Q: What does rev-vdW-DF2 give for CO2 adsorbed on the (100) facet of RuAl with Al as the terminating layer?
A: The shortest O-Al distance (adsorbate O, surface Al) is 1.90 Å, the shortest C-Ru distance (adsorbate C, surface Ru) is 2.08 Å, the shortest C-Al distance (adsorbate C, surface Al) is 2.38 Å and the r(O–C) within the adsorbate is 1.31 Å.

Q: What does vdW-DF2 give for AlMe2(OiPr) adsorbed on bare NiAl(110) (associative (non-dissociative) adsorption at 1.08 nm⁻²)?
A: The shortest adsorbate–surface O–Al distance is 1.88 Å.